[DFT-r2SCAN] amorphous indium gallium oxide with an atomic In:Ga ratio of 1:2, O atom (bonded to 1 In and 2 Ga; 3.05 Å from the defect) at an O vacancy holding two H (charge +2; as one H on metal and a hydroxyl; the missing O was bonded to 1 In and 2 Ga; nearest metals Ga at 1.9 Å, In at 2.2 Å, Ga at 2.5 Å, Ga at 2.8 Å and Ga at 3.6 Å) (remark: not checked against measurements; a learned potential made the glass; without the cell's charged background, about 0.2 eV higher per unit of positive charge; with the core hole its sign may differ): initial-state O 1s binding-energy shift (relative to its element's mean in the defect-free film) = 0.29 eV, initial-state O 1s binding-energy shift (relative to the same atom without the defect) = -0.14 eV
[LAK + defect scattering theory] CoSi (cobalt monosilicide) [P213], one extra Si atom, Co-site kick-out, with the displaced Co kept in the cell (remark: not checked against measurements; only the initial slope, as a whole at.% may add far less; may not be converged with the cell's size; less reliable, as a host atom has left its site): residual resistivity in the dilute limit = 2270 μΩ cm per at.%
[DFT-r2SCAN] amorphous InGaZnO_x (In/Ga/Zn molar ratio 2/3/1), H atom (of a hydroxyl; nearest O at 1.043 and 1.41 Å; its O has Ga at 1.83 Å (which has 4 O), In at 2.15 Å (6 O)) at interstitial H (charge -1; as a hydroxyl; nearest metals Ga at 2.4 Å, Ga at 2.5 Å, In at 2.6 Å, Ga at 2.8 Å and In at 3.2 Å) (remark: such values missed their lab check, which had only other elements; a learned potential made the glass; the structure isn't a minimum in HSE06; metals trap two of the electrons, and in HSE06 such forms are almost never as stable as charge +1): quadrupole coupling C_Q of ²H = 0.115 MHz, field-gradient asymmetry η = 0.25
[DFT-r2SCAN] amorphous In-Ga-Zn oxide (In:Ga:Zn = 1:4:1), Ga atom (bonded to 4 O; 2.97 Å from the defect) at interstitial H (charge -1; as a hydroxyl; nearest metals Ga at 2.5 Å, Zn at 2.7 Å, In at 2.7 Å, Ga at 3.0 Å and In at 3.0 Å) (remark: not checked against measurements; a learned potential made the glass; it may ionize in a larger cell; metals trap two of the electrons, and in HSE06 such forms are almost never as stable as charge +1; includes a lasting rearrangement of the glass; without the cell's charged background, about 0.2 eV higher per unit of positive charge; with the core hole its sign may differ): initial-state Ga 1s binding-energy shift (relative to its element's mean in the defect-free film) = 0.09 eV, initial-state Ga 1s binding-energy shift (relative to the same atom without the defect) = -0.14 eV
[r2SCAN+rVV10] polar Pca2₁ Hf0.75Zr0.25O2 containing Al on 6.25% of cation sites together with compensating O-site vacancies on 1.56% of O sites, fully relaxed, one Hf23Zr7Al2O63 SQS, uniform shift-across (SA) switching path through Pbcm, O passing through the cation planes: volume per cation site (at the transition state) = 32.20 Å³, calculated band gap (at the transition state) = 3.78 eV
[detailed balance with unit sticking on optB88-vdW//rev-vdW-DF2] cyclo[C(CHCH3)CHCHCHCH] adsorbed on Al-terminated NiAl(100) (remark: the same calculation in rev-vdW-DF2 missed its lab check on binding energies): log10 of the desorption rate constant in s⁻¹ (200 °C) = -16.7, log10 of the desorption rate constant in s⁻¹ (300 °C) = -10.5, log10 of the desorption rate constant in s⁻¹ (400 °C) = -6.2
[DFT-HSE06] In_Hf near the a-HfO2/a-InGaZnO4 interface, d = 0.4 Å from interface 1 into a-HfO2, local coordination 6 × O (remark: one site in one model; shallow levels aren't counted; includes a wider rearrangement of the stack): stable charge with the Fermi level at the VBM of amorphous InGaZnO4 = 1 e, stable charge with the Fermi level at the CBM of amorphous InGaZnO4 = -1 e
[ωB97X-D3(BJ)] gaseous YCl3(thf), name: trichloro(tetrahydrofuran)yttrium: Y-Cl distance (center to ligand) = 2.465 Å, Y-O distance = 2.261 Å, smallest Cl-Y-Cl angle = 116 degrees, largest Cl-Y-Cl angle = 120 degrees, smallest Cl-Y-O angle = 97 degrees, largest Cl-Y-O angle = 98 degrees
[DFT-HSE06] beta-Ga2O3 [C2/m], Ca on Ga's site next to a vacancy of Ga, on the Ga site with 4 O neighbours at a mean 1.84 Å and the Ga site with 6 O neighbours at a mean 2.00 Å, net spin 1 μB at charge +1 and 2 μB at charge 0 (remark: the same atoms are lower as another defect; the spin is unsure; may be a broken-symmetry spin state; such values missed their lab check): emission width at 0 K (electron capture at charge +1) = 0.53 eV
[PBEsol on HSE06 geometries] C (carbon) [Fd-3m], vacancy–beryllium defect pair (V_C–Be_C), charge -1, spin 1/2, about Cs symmetry, nucleus: C with 3 C at 1.51 to 1.53 Å, 2.69 Å from the atom with the most spin, mean of 2 alike: isotropic ¹³C hyperfine coupling a = 50.9 MHz, axial ¹³C hyperfine coupling b (A∥ = a + 2b) = 10.0 MHz, net spin on the atom (in its Voronoi cell) = 0.091 electrons
[HSE06 on r2SCAN geometries] R3m-phase InGaZnO4 doped on the Ga site at B/(B + Ga) = 11.1 at.% (1.4×10²¹ B atoms/cm³), ordered uncharged dopants of point symmetry m, crystal with separate gallium and zinc layers, r2SCAN-optimized lattice of the undoped material, spin-orbit effects ignored (remark: not checked against measurements; another form is close in energy, and other methods may prefer it): number of free carriers per dopant in the host's bands = 0.00, calculated gap between the doped cell's filled and empty bands (at the sampled k-points) = 2.626 eV
[rev-vdW-DF2] CH2OH adsorbed on Ir(111) precovered with 7.8 Cl per nm², 1.03 nm² cell (remark: the layer rearranges into a higher form than its reference, and a lower one may exist; the search may have missed a lower arrangement of the layer): net Bader charge on the adsorbate = -0.02 e, work function change on adsorption = -0.24 eV, highest harmonic wavenumber of the adsorbate = 3066 cm-1
[r2SCAN on PBEsol geometries] Al3Sc (scandium trialuminide) [Pm-3m], randomly distributed substitutional Ta on Sc sites, Sc-site fraction 48%, overall site fraction 12.0/100: rough share of the projected density of states at the Fermi level (on Sc) = 26 %, rough share of the projected density of states at the Fermi level (on Al) = 20 %, rough share of the projected density of states at the Fermi level (on Ta) = 54 %
[PBE0-D3(BJ)/SMD//B3LYP-D4] Sc–O bond cleavage in ScF2(H2O)-OSc(OH)2(H2O) (a cluster model of Sc2O3) by OH⁻ in aqueous solution, microsolvated by 3 additional H2O, c(etchant) = 1 mol/L, bond hydrolysis (remark: this method missed its lab check; includes the metal's uptake of water; the metal may hold too few waters; forms with a further bridge, which can be much lower, were left out): Gibbs energy of the transition state relative to the separated reactants (Sc-O breaks and H transfer, 25 °C) = -46.0 kJ/mol, Gibbs energy of the product complex relative to the separated reactants (25 °C) = -61.7 kJ/mol
[r2SCAN+rVV10] amorphous InGaZnO4 with 6.9 OH/nm², band of the O-H stretch of hydrogen-bonded OH bonded to Ga and In (one mode per cell) at the reacting site after the step O-SiH2(NEt2)* + H2O → O-SiH2(OH)* + HNEt2 (earlier: SiH2(NEt2)2 binds at O-H and loses NEt2 as HNEt2), 1.2 nm² supercell (remark: such values missed their lab check in r2SCAN+rVV10; one small patch, and a learned potential made the glass; the product may have lower forms): harmonic wavenumber = 3220 cm-1, harmonic wavenumber with D in place of H = 2352 cm-1
[DFT-r2SCAN] amorphous gallium zinc oxide with an atomic Ga:Zn ratio of 5:1, O atom (bonded to 3 Ga; to 3 Ga and 1 Zn without the defect; 2.87 Å from the defect) at an O vacancy holding two H (charge 0; as two H on metals; the missing O was bonded to 3 Ga; nearest metals Ga at 1.7 Å, Ga at 1.9 Å, Ga at 2.1 Å, Zn at 2.9 Å and Ga at 3.0 Å) (remark: not checked against measurements; a learned potential made the glass; with the core hole its sign may differ): initial-state O 1s binding-energy shift (relative to its element's mean in the defect-free film) = 0.69 eV, initial-state O 1s binding-energy shift (relative to the same atom without the defect) = -0.05 eV
[r2SCAN with HSE06 band edges + a polaron self-interaction correction] Al7ScN8 [Cm], erbium replacing scandium, ordered phase of the alloy (remark: the host's gap may be too narrow; 4f levels left out): transition level above valence band (+1/0) = 0.75 eV, transition level below conduction band (+1/0) = 4.59 eV
[DFT-r2SCAN] amorphous InGaZnO_x (In/Ga/Zn molar ratio 10/1/1), In atom (bonded to 5 O and 1 H; to 6 O without the defect; 2.10 Å from the defect) at an O vacancy holding two H (charge +2; as one H on metal and a hydroxyl; the missing O was bonded to 3 In and 1 Ga; nearest metals Ga at 1.8 Å, In at 2.2 Å, In at 2.5 Å, In at 2.8 Å and In at 3.6 Å) (remark: not checked against measurements; a learned potential made the glass; includes a lasting rearrangement of the glass; without the cell's charged background, about 0.2 eV higher per unit of positive charge; with the core hole its sign may differ): initial-state In 1s binding-energy shift (relative to its element's mean in the defect-free film) = 0.26 eV, initial-state In 1s binding-energy shift (relative to the same atom without the defect) = 0.48 eV
[ωB97M-V/SMD//B3LYP-D4] initial intermediate in the rupture of the Si-N bond of Si(OH)2F-NHSiH3, a molecular model of silicon nitride, by the H2PO4⁻ anion in water, 3 further explicit waters, etchant at 1 mol/L, associative path; at this point: adduct: Si-N Wiberg bond order (bond to the leaving group) = 0.76, intrinsic atomic orbital charge on the central Si = 1.87 e, intrinsic atomic orbital charge on the leaving N = -1.19 e
[DFT-HSE06] monoclinic hafnium dioxide, tin–barium defect pair (Sn_Hf–Ba_Hf), most stable configuration of each charge state (remark: not checked against measurements): transition level above valence band (-1/-2) = 1.73 eV, pressure coefficient of the transition level's height above the valence band (-1/-2) = 14 meV/GPa, pressure coefficient of the transition level's depth below the conduction band (-1/-2) = -13 meV/GPa
[DFT-HSE06] ZrO2 on Al2O3 (both amorphous), O atom (bonded to 4 Zr at 2.04 to 2.30 Å; 2.4 Å from the defect's centre; 6.0 Å into the amorphous ZrO2 from the other interface) at an O vacancy (charge +1; spin moment 1 μB; 5.7 Å into the amorphous ZrO2 from the interface) in a stack (remark: one small model of the interface): intrinsic-atomic-orbital (IAO) charge of O (ground state) = -0.76 e
[ωB97X-D3(BJ)] the gas-phase protolysis Ta(NH2)Cl4 + NH3 → Ta(NH2)2Cl3 + HCl: Ta-Cl distance (reacting bond in the first reactant) = 2.32 Å, Ta-Cl Mayer bond order (reacting bond in the first reactant) = 1.09, Hirshfeld charge on the Ta in the first reactant = 0.64 e, H-N distance (reacting bond in the second reactant) = 1.01 Å, H-N Mayer bond order (reacting bond in the second reactant) = 1.00
[DFT-HSE06] HfO2 in the tetragonal P42/nmc phase with 6.25% magnesium and 6.25% tungsten substitution on the cation sublattice, 0 GPa, Hf28Mg2W2O64 quasirandom supercell, single configuration (remark: not checked against measurements; the tetragonal cell is distorted, and is tetragonal only on average): shortest edge of the pseudocubic cell = 5.053 Å, middle edge of the pseudocubic cell = 5.063 Å, longest edge of the pseudocubic cell = 5.277 Å
[DD-PBE0 on HSE06 geometries] MgO [Fm-3m], Ge on Mg's site, charge +1, spin 1/2, about Oh symmetry, nucleus: Ge with 6 O at 2.07 to 2.11 Å, part of the defect and with the most spin (remark: this charge is never the stable one): quadrupole coupling eQVzz/h of ⁷³Ge = 0.00 MHz, net spin on the atom (in its Voronoi cell) = 0.361 electrons
[LAK on r2SCAN geometries] amorphous indium gallium oxide with an atomic In:Ga ratio of 1:1, In atom (bonded to 4 O; 3.32 Å from the defect) at an O vacancy with one H 2.1 Å away (charge -1; as H on metal; the missing O was bonded to 1 In and 2 Ga; the metals nearest to the vacant site are Ga at 1.4 Å, In at 1.7 Å, Ga at 2.5 Å, Ga at 3.4 Å and Ga at 3.4 Å) (remark: such values missed their lab check, which had only other elements; a learned potential made the glass; the structure isn't a minimum in HSE06; metals trap two of the electrons, and in HSE06 such forms are almost never as stable as charge +1): quadrupole coupling C_Q of ¹¹⁵In = -349 MHz
[DFT-r2SCAN] SiC (carborundum) [F-43m], uniaxial deformation normal to the (110) planes, Poisson effect suppressed (remark: not checked against measurements): ideal strength in uniaxial strain (first peak of the true stress) = 57.4 GPa, engineering tensile strain at the peak stress = 27 %, ratio of the ideal strength to the longitudinal modulus = 0.107
[PBEsol on HSE06 geometries] A-type lanthanum(III) oxide, zinc replacing lanthanum, charge 0, spin 1/2, about Cs symmetry, nucleus: Zn with 4 O at 2.00 to 2.11 Å, part of the defect, 3.33 Å from the atom with the most spin (remark: a lower, rearranged state exists; the isotropic part lacks core polarization): isotropic ⁶⁷Zn hyperfine coupling a = -1.97 MHz, axial ⁶⁷Zn hyperfine coupling b (A∥ = a + 2b) = 0.13 MHz
[transition-state theory with Eckart tunneling on ωB97M-V//ωB97X-D3(BJ)] vapour-phase abstraction Al(CH3CH(CH3)O)(CH3)2 + O → Al(CH3CH(CH2)O)(CH3)2 + OH (remark: in ωB97M-V at 300 °C it's limited by collisions, so only an upper bound; overstated, as the saddle lies below the reactants; the pair may be trapped as a complex): log10 of the reaction probability per collision (100 °C, high-pressure limit) = 0.0, log10 of the reaction probability per collision (200 °C, high-pressure limit) = 0.0, log10 of the reaction probability per collision (300 °C, high-pressure limit) = 0.0, log10 of the reaction probability per collision (400 °C, high-pressure limit) = 0.0
[DFT-r2SCAN] Ti in place of Mo at the MoSi2(110) (tetragonal) / TaN(0001) (WC-type, Ta-terminated) coincidence interface, one solute per 0.71 nm² of interface, lattice-matched at 4:9 surface cells with a 0.1° twist, mismatch strain of 2.8% and 2.5% taken up by TaN (remark: this method missed its lab check; an idealized interface, with no sites tried inside the TaN; the host has moments that may be an artifact; the conductor would break within itself first): Rice-Wang change in the work of separation per solute atom (negative if embrittling) (solute on the TaN fracture surface) = 1.23 eV, change in the work of separation per area (solute on the TaN fracture surface) = 0.28 J/m²
[harmonic transition-state theory on r2SCAN+rVV10//rev-vdW-DF2] reaction AlH3(N(CH3)3)* → AlH3* + N(CH3)3* on Al-terminated θ-CuAl2(001) precovered with 6.2 I per nm², 1.46 nm² surface supercell (remark: the same calculation in rev-vdW-DF2 missed its lab check on clean surfaces' barriers; the layer rearranges into a higher form than its reference, and a lower one may exist; the surface itself rearranges; no saddle, and the path may rise further; may be too fast, as any rise to the separated fragments isn't counted): log10 of the forward rate constant in s⁻¹ (200 °C) = 5.3, log10 of the forward rate constant in s⁻¹ (300 °C) = 6.8, log10 of the forward rate constant in s⁻¹ (400 °C) = 7.9
[r2SCAN+rVV10] pristine GaAs(110), etch step *AsH2 + *AsH → *As + AsH3(g) (AsH3 forming from AsH2 and a neighbouring AsH; once the site has reacted with 3 HCl), 1.35 nm² supercell (remark: the product's form varies between like surfaces): change in the cell's outward dipole (after the step, with any gaseous product gone, from the surface before the step) = -0.23 e Å
[rev-vdW-DF2] H2S-covered zinc-blende ZnS(110) (one molecule per topmost Zn, degree of dissociation into SH and H equal to 1/3), band of the S-H stretch of weakly hydrogen-bonded SH2 bonded to Zn (the higher in wavenumber of 2 such; one mode per cell) at the reacting site after the step S-H* + MoO2Cl2 → S-MoO2Cl* + HCl, 1.2 nm² supercell (remark: the product may have lower forms): harmonic wavenumber = 2381 cm-1